Simulation summary

GGA-PBEsol run on La2Lu2SiGeO (Cmcm) finished: N(E) within ~0.4 eV of E_F = 0.725 states/eV per atom, energy relative to the I4mm ordering = 0.610 meV atom⁻¹
GGA-PBEsol run on ZrNi3Ge2Si2 (Pm) finished: volume per atom = 13.9 Å3/atom